Sc3GaN4 [Cmmm], -1.5% biaxial strain in the (010) plane, other dimensions held | N12-SX | calculated lowest direct band-gap energy E$_{dir}$ 1.531 eV